DFT results

crystal & space group & case & method & remark & result \\
\hline
Zr$_{2}$S$_{3}$ & P$\bar{3}$1c & V$_\text{Zr}^{0}$ (site 3 of 3), 40-atom supercell, Zr-rich conditions & HSE06 & doubtful: it includes the strain energy of another functional's geometry & formation energy 3.00 eV \\
Bi2Si3O9 & P63/m & Cr substituting for Bi, 1 in 4 & DD-r2SCANH & - & computed maximum gap around the Fermi energy 5.874 eV; computed ε(lowest unoccupied) − ε(highest occupied) 5.874 eV; M$_{tot}$ per cell 3 Bohr magnetons; highest spin magnetic moment among all atomic sites 2.550 Bohr magnetons \\
Cu2PtC6N8H6 & P-3m1 & neutral Cu vacancy, 69-atom cell, from the pure elements & r²SCAN & doubtful: it includes the strain energy of another functional's geometry & formation energy 2.30 eV \\
MgSc2Ni & P4/mmm & (110) surface, 9.0 Å film & LDA & doubtful: it includes the strain energy of another functional's geometry & surface energy 1.28 J m⁻² \\
Rh$_{2}$Zn$_{4}$GeSi & P$\bar{6}$m2 & (11$\bar{2}$0) surface, 6.1-Å-thick slab & optB88-vdW & doubtful: the cells may differ in a second way, such as a distortion that only some of them made, so their differences needn't come from the stated change & electronic density of states near the Fermi level (within about 0.2 eV) 0.468 states/eV per atom \\
HfZrNb$_{2}$Sn$_{2}$ & I4mm & Nb$_\text{Sn}^{0}$ (next to 1 Hf, 4 Nb and 4 Zr), 30-atom host supercell & r²SCAN & - & electronic density of states near the Fermi level (within about 0.4 eV) 0.607 states/eV per atom \\
Sc$_{6}$PtSe$_{5}$ & C2/m & - & PBEsol & - & elastic Debye temperature θ$_{D}$ 348.9 K \\
CoAl$_{2}$ & P4/mmm & Al$_\text{Co}^{0}$, 24-atom host supercell & r²SCAN & - & average displacement of first-nearest-neighbor atoms away from the defect site 0.059 Å; maximum atomic displacement in the host lattice 0.121 Å \\
HfCrFeAl & F$\bar{4}$3m & B$_\text{i}^{0}$, 32-atom cell, chemical potentials of the pure elements & PBEsol & - & formation energy 2.08 eV \\
Cu2ZnSiS4 & Pmn21 & Cd substituting for Si, 1 in 4 & r2SCAN+D4+SOC & - & substitutional energy 1.76 eV \\
Ba$_{2}$Ir$_{3}$O$_{8}$ & C2/m & - & r²SCAN & - & separation of the closest pair of atoms 1.986 Å \\
CoSi & R$\bar{3}$m & - & PBEsol & - & computed band gap E$_{g}$ 0.00 eV \\
SrLa$_{5}$In$_{6}$ & Immm & La$_\text{In}^{0}$ (next to 6 In, 6 La and 2 Sr), 24-atom cell, chemical potentials of the pure elements & PBEsol & - & formation energy 1.19 eV \\
Zn$_{2}$HgBiI$_{3}$ & Pm & - & PBEsol & doubtful: the cell and its end members may not have kept one structure & mixing energy relative to Hg$_{3}$BiI$_{3}$ and Zn$_{3}$BiI$_{3}$ in the Pm structure -3.735 meV per atom \\
Ruddlesden-Popper Sr$_{2}$TiO$_{4}$ & - & Fe$_\text{Ti}$, 1 of 5 replaced & r²SCAN & - & M$_{tot}$ per cell 2 Bohr magnetons; highest spin magnetic moment among all atomic sites 1.791 Bohr magnetons \\
Y$_{2}$Ir$_{3}$Ga & R$\bar{3}$m & Al$_\text{Ga}$, 1 of 4 replaced & PET-OMAD-S (machine-learned potential) & - & substitutional energy -0.35 eV \\
CaOF & C2/m & - & HSE06 & - & ΔH$_{f}$ -3.03 eV/atom \\
K$_{3}$ScH$_{2}$F$_{4}$ & C2/m & - & PBEsol & doubtful: the cell and its end members may not have kept one structure & mixing energy relative to K$_{3}$ScF$_{6}$ and K$_{3}$ScH$_{6}$ in the C2/m structure -6.596 meV per atom \\
Mg$_{3}$Ga & P$\bar{6}$m2 & (11$\bar{2}$0) surface, 7.9-Å-thick slab & PBEsol & - & surface energy 0.72 J m⁻² \\
Ti9Sc2Al25 & Immm & middle pair & BEEF-vdW & - & electronic density of states near the Fermi level (within about 0.4 eV) 0.577 states/eV per atom \\
ZrGaAl$_{2}$ & P4/mmm & V$_\text{Al}^{0}$, 32-atom cell, chemical potentials of the pure elements & PBEsol & doubtful & formation energy 0.67 eV \\
RhNiCu$_{2}$ & C2/m & (010) surface, 6.4-Å-thick slab & PBEsol & - & net spin moment 0.26 μ_B/atom \\
CdSiPAs & Cc & (010) surface, 4.1-Å-thick slab & PBEsol & - & electron affinity (EA) 4.36 eV \\
YAgSn & - & slab model of the (10$\bar{1}$0) surface, ~8 Å thick, outermost Ag replaced by Cd & PBEsol & - & mean nearest-neighbour (NN) spacing 2.916 Å; distance between the outermost atomic planes 7.234 Å; substituent–host NN distance in the slab 2.980 Å \\